- cubic ZrOS: LDA hole conductivity effective mass (directional harmonic mean) 0.637 m_e
- tetragonal CdHgSTe [P4/mmm, tetragonal], constrained to the PbHgSTe lattice: PBE (remark: doubtful) DOS near E$_F$ (about ±0.2 eV) 0.254 states/eV per atom, average band velocity magnitude at E$_F$ 7.886 10⁵ m/s
- rhombohedral WSTe [R3m, rhombohedral], under biaxial strain of +0.5% in the (0001) plane: optB88-vdW cell volume per atom 22.4 Å³ per atom
- cerussite (PbCO3) [Pnma]: PBE cell parameter a 6.283 angstrom, b lattice parameter 5.237 angstrom, c-axis lattice parameter 8.568 angstrom, mass per unit volume 6.296 g/cm³, nearest-neighbor distance averaged over all atoms 1.563 angstrom, minimum distance from Pb to its nearest neighbors 2.607 angstrom [measured: a = 5.19 Å (oP20, on the paper's own axes), density 6.6 g/cm³ (cerussite, average for mineral)]
- orthorhombic TiMo$_2$Co$_2$Si$_3$ [Cmcm, orthorhombic], under 6 GPa: PBE longest center-to-vertex distance in the Mo coordination polyhedron 3.131 angstrom, relative volume variation -2.649 %
- tetragonal ZrSnC$_2$ [P$\bar{4}$m2, tetragonal]: LDA calculated minimum vertical band gap 0.482 eV
- rhombohedral Ge$_2$ZrSnO$_6$ [R3m, rhombohedral], under biaxial strain of +1% in the (10$\bar{1}$0) plane: LAK cell volume per atom 14.5 Å³ per atom
- BaCaTi2O6 [Fm-3m]: r2SCAN cell volume per atom 12.1 Å³ per atom
- hexagonal HfZr$_3$N$_4$ [P$\bar{6}$m2, hexagonal]: PBEsol enthalpy of formation -1.93 eV/atom
- tetragonal KAlTe$_2$ [I4/mcm, tetragonal], under biaxial strain of -2% in the (001) plane: PBEsol ε$_s$ 9.8
- monoclinic YScN$_2$ [C2/m, monoclinic], -0.8% uniaxial deformation along [100]: PBEsol wavenumber of the lowest-lying optical phonon at the Brillouin zone centre (negative if imaginary) 99.67 cm^-1
- HfSTe, isolated sheet, isotropic in-plane strain of +1%: PBEsol wavenumber of the lowest-lying optical phonon at the Brillouin zone centre (negative if imaginary) 93.82 cm^-1